First-principles data

compound & system & theory & remark & Zn 2p core-level binding energy shift relative to the Zn average in the defect-free film [eV] \\
\hline
amorphous In-Zn oxide (In:Zn = 1:3) & Zn atom (neighbours O at 2.00, 2.01 and 2.02 Å; H at 1.67 Å; nearest metal Zn at 2.80 Å; 1.67 Å from the defect) at interstitial H (charge -1; as H on metal; nearest metals Zn at 1.7 Å, Zn at 1.7 Å, Zn at 2.5 Å, Zn at 2.7 Å and Zn at 2.8 Å) & HSE06 ΔSCF on r2SCAN geometries & not checked against measurements; a learned potential made the glass; usually not the lowest form at this charge; without the cell's charged background, about 0.2 eV higher per unit of positive charge & -0.01 \\
In-Ga-Zn oxide (amorphous, 1:3:2 metal atomic ratio) & Zn atom (neighbours O at 1.92, 1.95, 1.98 and 2.01 Å; nearest metal Ga at 3.01 Å; 3.26 Å from the defect) at an O vacancy (charge +2; the missing O was bonded to 1 In, 1 Ga and 1 Zn; nearest metals Zn at 2.4 Å, In at 2.5 Å, Ga at 2.8 Å, Zn at 3.1 Å and Zn at 3.3 Å) & LAK ΔSCF on r2SCAN geometries & not checked against measurements; a learned potential made the glass; without the cell's charged background, about 0.2 eV higher per unit of positive charge & -0.59 \\
low-density amorphous InGaZnO$_{4}$ (5.24 g/cm³) & Zn atom (neighbours O at 1.89, 1.95, 1.97 and 2.03 Å; nearest metal Ga at 2.88 Å; 3.46 Å from the defect) at an O vacancy (charge +2; the missing O was bonded to 2 Ga and 1 Zn; nearest metals Ga at 2.2 Å, Zn at 2.3 Å, Ga at 2.6 Å, Zn at 3.0 Å and Ga at 3.3 Å) & LAK ΔSCF on r2SCAN geometries & not checked against measurements; a learned potential made the glass; the structure isn't a minimum in HSE06; includes a lasting rearrangement of the glass; without the cell's charged background, about 0.2 eV higher per unit of positive charge & -0.39 \\
amorphous In-Ga-Zn oxide (In:Ga:Zn = 2:1:1) & Zn atom (neighbours O at 1.89, 1.94 and 1.98 Å; H at 1.67 Å; nearest metal Zn at 2.99 Å; 1.67 Å from the defect) at an O vacancy holding one H (charge -1; as H on metal; the missing O was bonded to 3 In and 1 Zn; nearest metals Zn at 1.8 Å, In at 2.2 Å, In at 2.7 Å, In at 2.8 Å and In at 3.4 Å) & HSE06 ΔSCF on r2SCAN geometries & not checked against measurements; a learned potential made the glass; it may ionize in a larger cell; metals trap two of the electrons, and in HSE06 such forms are almost never as stable as charge +1; without the cell's charged background, about 0.2 eV higher per unit of positive charge & 0.28 \\
In-Ga-Zn oxide (amorphous, 1:1:4 metal atomic ratio) & Zn atom (neighbours O at 1.91, 1.96 and 2.02 Å; H at 1.65 Å; nearest metal Zn at 3.01 Å; 1.65 Å from the defect) at an O vacancy holding two H (charge 0; as two H on metals; the missing O was bonded to 4 Zn; nearest metals Zn at 1.9 Å, Zn at 2.0 Å, Zn at 2.1 Å, Zn at 2.1 Å and Zn at 3.7 Å) & LAK ΔSCF on r2SCAN geometries & not checked against measurements; a learned potential made the glass; includes a lasting rearrangement of the glass & -0.22 \\
In-Ga-Zn oxide (amorphous, 1:2:1 metal atomic ratio) & Zn atom (with a share of the trapped electrons; neighbours O at 1.89, 1.98 and 2.04 Å; nearest metal Ga at 2.38 Å; 3.44 Å from the defect) at an O vacancy holding one H (charge -1; as H on metal; the missing O was bonded to 1 In, 2 Ga and 1 Zn; nearest metals Zn at 1.8 Å, In at 2.2 Å, Ga at 2.4 Å, Ga at 3.1 Å and Zn at 3.4 Å) & HSE06 ΔSCF on r2SCAN geometries & not checked against measurements; a learned potential made the glass; it may ionize in a larger cell; metals trap two of the electrons, and in HSE06 such forms are almost never as stable as charge +1; without the cell's charged background, about 0.2 eV higher per unit of positive charge & -0.61 \\